## bixbyite In2O3 (Ia-3, no. 206), Zn_In–Zr_In center, charge +1, spin 1/2, on the In site with 6 O at a mean 2.19 Å and the In site with 6 O at a mean 2.19 Å, about C1 symmetry, nucleus: In with 6 O at 2.12 to 2.26 Å, 2.26 Å from the atom with the most spin
PBEsol on HSE06 geometries results
remark: the isotropic part lacks core polarization
indium-115 isotropic HFC constant: -63.7 MHz
anisotropic ¹¹⁵In hyperfine interaction constant b (A∥ = a + 2b): -1.99 MHz